Simulation summary

compound  space group  case  experiment  method  remark  result
Mo  Im-3m  (110) surface, 15.7 Å film  Mo (Im-3m): mean surface energy 1.96 J/m² (solid at melting point)  MEAM (force field)  -  surface energy σ 2.84 J/m²
orthorhombic Y4SeSTe4  Imm2  neutral antisite Se on the Te sublattice (Se(Te)) (5-fold site), 30 atoms per supercell, pure elements as reference  -  r²SCAN  -  E_f -0.49 eV
tetragonal Mn2As  P4/nmm  -  ordered moment 3.5 μB (tetragonal, for Mn, 290 K, Mn II site)  PBE  -  density of states within about 0.2 eV of the Fermi energy 0.517 states/eV per atom; degree of spin polarisation around EF -43.77 %; largest atomic spin magnetic moment 2.957 μ_B
bcc Fe  Im-3m  Ni on a lattice site (Ni(Fe)), 1 out of 32  -  r²SCAN  doubtful: it includes the strain energy of another functional's geometry  energy of substitution -0.62 eV
CdS  -  (110) film, about 10 Å thick, with Te for the outermost S  -  PBEsol  -  theoretical direct band gap 0.878 eV
cubic Pd3Li(111) slab  Pm-3m  film 9.0 angstroms in thickness  -  PET-OMat-S (machine-learned potential)  -  surface energy σ 1.13 J/m²
TaWC  P3m1  B substituting for C, 1 in 9  -  SCAN  -  density of states within about 0.4 eV of the Fermi energy 0.335 states/eV per atom
TeSe  C2  (100) surface, 22.3 Å film  -  PBEsol  -  avg. NN distance rNN 2.613 Å; z_max − z_min of the slab's atomic positions 20.36 Å; shortest nearest-neighbor distance 2.530 Å
monoclinic Te5Se  C2  -  -  r2SCAN+D3(BJ)  -  density 5.992 g/cm³; avg. NN distance rNN 2.733 Å; cell length a 13.78 Å; unit-cell edge length b 4.502 Å; lattice parameter c 7.650 Å; β (conventional cell) 123.1 deg
GePtS2Se2  P2/m  sheet, 1 layer  -  rVV10  -  E_vac − E_CBM 4.95 eV
tetragonal Ti2NbN3  I4/mmm  substitutional W impurity at the Nb site (W(Nb)), 1 out of 5  -  r²SCAN  -  density of states within about 0.4 eV of the Fermi energy 0.434 states/eV per atom
NbWS2Se2  Cm  sheet, 2 layers  -  PBE+D3(BJ)  -  avg. NN distance rNN 2.462 Å; out-of-plane distance between the outermost atoms 9.349 Å; mean spacing of neighbouring layers 6.059 Å